•C≡Si3 defect near the interface of SiO2 on polar-face 4H-SiC in model 2, 0.9 Å into the 4H-SiC from interface 2, the C face, (000-1), of 4H-SiC against SiO2 / r2SCAN (remark: one site in one model; shallow levels aren't counted) / stable charge state at the VBM of 4H-SiC: 0.00 e / stable defect charge in the n-type limit (E_F = E_CBM) of 4H-SiC: -1 e